Computed values

Crystal; Symmetry; Case; Method; Result
ordered GeSe0.25S0.75; P-1; Ge-site La, ordered alloy, Wyckoff position 2i, coordinated by 3 S at an average distance of 2.44 Å; r2SCAN+rVV10; "d_NN(La–S) at q = +1 2.90 angstrom; off-centre displacement of the La atom at charge +1 0.59 angstrom"
orthorhombic antimony trisulfide; -; Sb-site La, at the 4c position, 6 × S at ⟨d⟩ = 2.84 Å; r2SCAN+rVV10; "d_NN(La–S) at q = +2 2.86 angstrom; off-centre displacement of the La atom at charge +2 0.74 angstrom; d_NN(La–S) at q = 0 2.90 angstrom; off-centre displacement of the La atom at charge 0 0.52 angstrom; d_NN(La–S) at q = -2 2.89 angstrom; off-centre displacement of the La atom at charge -2 0.57 angstrom"